DFT results

crystal & space group & method & E_form [eV/atom] \\
\hline
Ta2Ga3Al4 & C2/m & r2SCAN & -0.21 \\
HfAuIn & F-43m & r2SCAN & -0.51 \\
C₁₈H₁₃Cl₂NO₃ & P1̄, triclinic & r²SCAN+rVV10 & -0.17 \\
Ta₂NbMoB₄ & Amm2, orthorhombic & r2SCAN & -0.79 \\
BaLa7Mg5Nb3O24 & P1 & r2SCAN & -3.38 \\
Au(H₅O₂)(NO₃)₄·H₂O & C2/c, monoclinic & r²SCAN+rVV10 & -0.59 \\
BaSr₂PbI₈ & P2/m, monoclinic & r²SCAN+rVV10 & -1.62 \\
FrLiCm2O4 & Cmcm & r2SCAN & -2.79 \\
Ca₂Mg₃H₁₀ & C2/m, monoclinic & r2SCAN & -0.39 \\
NaSn₂(PO₄)₃ & R3̄c, rhombohedral & r2SCAN & -2.27 \\
La₂MnIr₃Sb₄ & P4̄m2, tetragonal & r2SCAN & -0.76 \\
NdCd & Pm-3m & r2SCAN & -0.38 \\
Zr₆Co₅Cu & Immm, orthorhombic & r2SCAN & -0.27 \\
YRhIn₄ & Cmcm, orthorhombic & r2SCAN & -0.54 \\
AgPtPS₂ & Cmc2₁, orthorhombic & r2SCAN & -0.44 \\
Y₂Pd₃GaSn₄ & P4̄m2, tetragonal & r2SCAN & -0.65 \\
TlSrTbBr₆ & P3̄1c, trigonal & r²SCAN+rVV10 & -1.94 \\
La₂ZnGe₃ & Pmm2, orthorhombic & r2SCAN & -0.78 \\
Y₆SnGe₂Te₃ & C2/m, monoclinic & r²SCAN+rVV10 & -1.38 \\
NaLi2CeI6 & R3 & r²SCAN+U & -1.52 \\
Tl₂CaPbO₆ & R3, rhombohedral & r2SCAN & -1.35 \\
AcMgIO₆ & P312, trigonal & r2SCAN & -2.04 \\
GdCuS₂ & P2₁/c, monoclinic & r2SCAN & -1.59 \\
Cs2CuBrCl3 & I4mm & r²SCAN+U+rVV10 & -1.57 \\
Sr₇Bi₃O₂ & I4/mmm, tetragonal & r²SCAN+rVV10 & -1.72 \\
ScHf₅P₆ & C2/m, monoclinic & r2SCAN & -1.44 \\
Ca₂MgN & R3̄m, rhombohedral & r2SCAN & -0.64 \\
Ra2PmRuO6 & Fm-3m & r2SCAN & -2.62 \\
RbPbMoO₅ & C2/c, monoclinic & r2SCAN & -1.84 \\
YAu₆In₂ & C2/m, monoclinic & r2SCAN & -0.40 \\
Yb2AlGe3 & Pnma & r2SCAN & -0.65 \\
RbK₂MnS₄ & I4̄2m, tetragonal & r²SCAN+rVV10 & -1.03 \\